Computed values

Crystal & Symmetry & System & Theory & Result \\
\hline
Ru2IrO6 & P-3m1 & (10-10) surface, 11.9 Å film & r2SCAN meta-GGA & E$_{vac}$ − E$_F$ 5.77 eV \\
Au4In3Sb3 & P3m1 & neutral Au vacancy (site 4 of 4), 30-atom cell & r2SCAN meta-GGA & D(E) averaged from about 0.4 eV below to about 0.4 eV above E$_F$ 0.354 states/eV per atom \\